Computed values

With ωB97M-V/SMD//B3LYP-D4, we obtain for HCl attack on an YCl2(H2O)-OY(OH)2(H2O) cluster representing Y2O3 with Y–O bond rupture in aqueous medium (pathway with the new ligand coordinating to the metal first, 3 additional explicit waters, preformed etchant complex at 1 mol/L) (remark: this method missed its lab check; the change with temperature is unreliable; the metal has fewer neighbors than in many solids, so may react far more easily than its film; the metal may hold too few waters; ωB97M-V's barriers on metals are below measured ones; forms with a further bridge, which can be much lower, were left out) a maximum Gibbs energy rise from the reactants or any minimum to a later transition state at 80 °C of 51.2 kJ mol⁻¹ and a log10 of the reaction rate per bond in 1/s from the Eyring equation at 80 °C with the preassociated etchant complex at 1 M of 5.3.

With ωB97M-V/SMD//B3LYP-D4, we obtain for the aqueous cleavage of the Si-O bond of Si(CH=CH2)(CH3)2-OSiH3 (a cluster model of a silylated oxide or low-k film) by H3PO4 (microsolvated by 3 additional H2O, c(etchant) = 1 mol/L, direct path without an adduct) (remark: this method missed its lab check; the change with temperature is unreliable) a maximum Gibbs energy rise from the reactants or any minimum to a later transition state at 80 °C of 107.5 kJ mol⁻¹, a log10 of the reaction rate per bond in 1/s from the Eyring equation at 80 °C with 1 M etchant of -3.0, a maximum Gibbs energy rise from the reactants or any minimum to a later transition state at 160 °C of 123.3 kJ mol⁻¹ and a log10 of the reaction rate per bond in 1/s from the Eyring equation at 160 °C with 1 M etchant of -1.9.

Calculations on zinc–oxygen bond breaking in Zn(OH)(H2O)2–OSn(OH)3 on reaction with H3PO4 in water (cluster model of an oxide of indium, gallium, zinc or tin, for example IGZO or ITO) (explicit solvation by 3 further H2O, 1 mol dm⁻³ etchant, mechanism in which the metal first coordinates the new ligand) with ωB97M-V/SMD//B3LYP-D4 (remark: this method missed its lab check; the change with temperature is unreliable; the metal has fewer neighbors than in many solids, so may react far more easily than its film; the metal may hold too few waters; ωB97M-V's barriers on metals are below measured ones; forms with a further bridge, which can be much lower, were left out) yield a maximum Gibbs energy rise from the reactants or any minimum to a later transition state at 80 °C of 16.5 kJ mol⁻¹.

With ωB97M-V/SMD//B3LYP-D4, we obtain for HF attack on a Si(OH)3-OSi(OH)3 cluster representing SiO2 with Si–O bond rupture in aqueous medium (1 extra explicit H2O, etchant concentration 1 mol/L, stepwise via adduct) (remark: this method missed its lab check; the change with temperature is unreliable) a maximum Gibbs energy rise from the reactants or any minimum to a later transition state at 80 °C of 76.0 kJ mol⁻¹ and a log10 of the reaction rate per bond in 1/s from the Eyring equation at 80 °C with 1 M etchant of 1.6.

Calculations on the aqueous cleavage of the Si-O bond of SiH-O at a corner of the cage Si4O6, whose other corners bear H (a cluster model of hydrogen silsesquioxane) by F⁻ (3 further explicit waters, etchant at 1 mol/L, associative path) with ωB97M-V/SMD//B3LYP-D4 (remark: this method missed its lab check; the change with temperature is unreliable; rough, as its top isn't a saddle) yield a maximum Gibbs energy rise from the reactants or any minimum to a later transition state at 80 °C of 49.3 kJ mol⁻¹ and a log10 of the reaction rate per bond in 1/s from the Eyring equation at 80 °C with 1 M etchant of 5.6.

With ωB97M-V/SMD//B3LYP-D4, we obtain for the aqueous oxidation of the Si-H bond of SiH2(NH2)-H (a cluster model of hydrogen-rich nitride or polysilazane) by H2O2 (3 further explicit waters, etchant at 1 mol/L, multistep oxidation) (remark: this method missed its lab check; the change with temperature is unreliable; probably overstates the barrier, as another protonated group would leave first; probably too high, as this functional overestimates saddles with a long O-O bond) a maximum Gibbs energy rise from the reactants or any minimum to a later transition state at 80 °C of 98.6 kJ mol⁻¹ and a log10 of the reaction rate per bond in 1/s from the Eyring equation at 80 °C with 1 M etchant of -1.7.

Calculations on aqueous-phase W–O bond scission in the WO3 cluster model WO2(OH)-OWO2OH by CH3COOH (explicit solvation by 3 further H2O, 1 mol dm⁻³ etchant, mechanism in which the metal first coordinates the new ligand) with ωB97M-V/SMD//B3LYP-D4 (remark: this method missed its lab check; the change with temperature is unreliable; the metal has fewer neighbors than in many solids, so may react far more easily than its film; the metal may hold too few waters; ωB97M-V's barriers on metals are below measured ones; forms with a further bridge, which can be much lower, were left out) yield a maximum Gibbs energy rise from the reactants or any minimum to a later transition state at 80 °C of 42.6 kJ mol⁻¹ and a log10 of the reaction rate per bond in 1/s from the Eyring equation at 80 °C with 1 M etchant of 6.6.

Calculations on the Si-O hydrolysis step in acidic wet etching of SiO2 (modeled by the Si(OH)F2-OSiH3 cluster) with aqueous H3O⁺ (6 added explicit waters, c(etchant) = 1 mol/L, along the associative path) with ωB97M-V/SMD//B3LYP-D4 (remark: this method missed its lab check; the change with temperature is unreliable; probably too high, as the hydronium must stay beside the bond) yield a maximum Gibbs energy rise from the reactants or any minimum to a later transition state at 80 °C of 72.5 kJ mol⁻¹, a log10 of the reaction rate per bond in 1/s from the Eyring equation at 80 °C with 1 M etchant of 2.1, a maximum Gibbs energy rise from the reactants or any minimum to a later transition state at 160 °C of 90.8 kJ mol⁻¹ and a log10 of the reaction rate per bond in 1/s from the Eyring equation at 160 °C with 1 M etchant of 2.0.

Calculations on the aqueous cleavage of the Hf-O bond of Hf(OH)F2-OHf(OH)3 (a cluster model of HfO2) by acid hydrolysis with H3O⁺ (3 further explicit waters, etchant at 1 mol/L, hydrolysis) with ωB97M-V/SMD//B3LYP-D4 (remark: this method missed its lab check; the change with temperature is unreliable; the metal has fewer neighbors than in many solids, so may react far more easily than its film; the metal may hold too few waters; ωB97M-V's barriers on metals are below measured ones; forms with a further bridge, which can be much lower, were left out) yield a maximum Gibbs energy rise from the reactants or any minimum to a later transition state at 80 °C of 70.4 kJ mol⁻¹, a log10 of the reaction rate per bond in 1/s from the Eyring equation at 80 °C with 1 M etchant of 2.4, a maximum Gibbs energy rise from the reactants or any minimum to a later transition state at 160 °C of 71.6 kJ mol⁻¹ and a log10 of the reaction rate per bond in 1/s from the Eyring equation at 160 °C with 1 M etchant of 4.3.

Calculations on oxidation of the Ge-Ge bond of cluster-model germanium, GeH(GeH3)2-GeH3, by H2O2 with added F⁻ in water (+3 explicit H2O, [preassociated etchant] = 1 M, one-step oxidation) with ωB97M-V/SMD//B3LYP-D4 (remark: this method missed its lab check; the change with temperature is unreliable; ωB97M-V's barriers for Ge and SiGe are far above those from measured etch rates) yield a maximum Gibbs energy rise from the reactants or any minimum to a later transition state at 80 °C of 174.4 kJ mol⁻¹ and a log10 of the reaction rate per bond in 1/s from the Eyring equation at 80 °C with the preassociated etchant complex at 1 M of -12.9.

With ωB97M-V/SMD//B3LYP-D4, we obtain for hydrolysis of the Ge–Si bond in the SiGe cluster model GeH2F-SiH3 by H2O in aqueous solution (3 additional explicit water molecules, pure water, direct pathway without an adduct) (remark: this method missed its lab check; the change with temperature is unreliable; ωB97M-V's barriers for Ge and SiGe are far above those from measured etch rates) a maximum Gibbs energy rise from the reactants or any minimum to a later transition state at 80 °C of 174.2 kJ mol⁻¹, a common logarithm of the transition-state theory (TST) rate per bond per second in pure water at 80 °C of -12.9, a maximum Gibbs energy rise from the reactants or any minimum to a later transition state at 160 °C of 186.3 kJ mol⁻¹ and a common logarithm of the transition-state theory (TST) rate per bond per second in pure water at 160 °C of -9.5.

With ωB97M-V/SMD//B3LYP-D4, we obtain for the aqueous cleavage of the In-O bond of In(OH)2(H2O)-OZn(OH)(H2O)2 (a cluster model of an oxide of In, Ga, Zn or Sn, such as IGZO or ITO) by H2O2 (keeping its O-O bond) (explicit solvation by 3 further H2O, 1 mol dm⁻³ etchant, mechanism in which the metal first coordinates the new ligand) (remark: this method missed its lab check; the change with temperature is unreliable; the metal has fewer neighbors than in many solids, so may react far more easily than its film; the metal may hold too few waters; ωB97M-V's barriers on metals are below measured ones; forms with a further bridge, which can be much lower, were left out) a maximum Gibbs energy rise from the reactants or any minimum to a later transition state at 80 °C of 30.9 kJ mol⁻¹ and a log10 of the reaction rate per bond in 1/s from the Eyring equation at 80 °C with 1 M etchant of 8.3.